Computed values

[r2SCAN on HSE06 geometries] c-Si, substitutional Cr (Cr_Si), charge 0, spin 1, about Td symmetry, nucleus: Si with 3 Si at 2.35 Å and 1 Cr at 2.44 Å, 2.44 Å from the atom with the most spin, mean of 4 alike (remark: may be spin-contaminated; the isotropic part lacks core polarization): isotropic part of the ²⁹Si hyperfine tensor = 74.5 MHz, ²⁹Si anisotropic hyperfine parameter b (with A∥ = a + 2b) = 9.04 MHz